Calculations on InN (space group P6_3mc) doped with 8.9×10²⁰ cm⁻³ of C replacing 2.78% of the In atoms (periodic array of neutral dopants, at the undoped r2SCAN lattice, site symmetry m, no spin-orbit coupling) with HSE06 on r2SCAN geometries (remark: not checked against measurements) yield a Fermi level relative to the conduction band minimum of 1.414 eV.

With LAK on r2SCAN geometries, we obtain for heavily chlorine-doped ZnSe (F-43m, 1.4×10²¹ dopant atoms/cm³ on 6.25% of the selenium sites) (periodic array of neutral dopants, at the undoped r2SCAN lattice, no spin-orbit coupling) (remark: not checked against measurements; the sampled k-points may miss some valleys) a Fermi level relative to the conduction band minimum of 1.214 eV.